Simulation summary

r2SCAN+rVV10 predicts that BeO (rock salt) (stress-free, space group Fm-3m) (remark: not checked against measurements; the rock-salt cell is probably only metastable; the structure is a saddle, not a minimum) has a mean bond length of Be of 1.810 Å, a shortest bond of Be of 1.810 Å, an effective coordination number of Be of 6, a largest displacement of Be from its ideal site of 0.00 Å and a largest displacement of O from its ideal site of 0.00 Å.